Compound  Space group  Functional  Mean phonon frequency (Ba) [cm-1]  Mean phonon frequency (Zr) [cm-1]  Mean phonon frequency (As) [cm-1]
barium zirconium arsenide Ba₄ZrAs₄  #137  r2SCAN+rVV10  77  185  126